Computed values

With BEEF-vdW, we obtain for MoS<sub>2</sub>Se<sub>2</sub>W (space group Cm) an alloy formation enthalpy from the Cm parent compounds MoSSe and WSSe of -2.38 meV atom⁻¹.
Calculations on Mo<sub>3</sub>S<sub>4</sub>Se<sub>4</sub>W (space group P1) with HSE06+D3(BJ) yield an alloy formation enthalpy from the Cm parent compounds MoSSe and WSSe of -1.916 meV atom⁻¹.
With rev-vdW-DF2, we obtain for MoS<sub>4</sub>Se<sub>4</sub>W<sub>3</sub> (space group P1) (remark: doubtful: it includes the strain energy of another functional's geometry) an alloy formation enthalpy from the Cm parent compounds MoSSe and WSSe of -3.992 meV atom⁻¹.